{"formula": "Pt₈Sr₃BaGe₂Sb₆", "sg": "Fmm2, #42", "xc": "SevenNet-l3i5 (machine-learned potential)", "remark": "doubtful: the cell and its end members may not have kept one structure", "energy of mixing from Ba2Pt4GeSb3 and Sr2Pt4GeSb3 in the P-4m2 structure [meV/atom]": -1.716}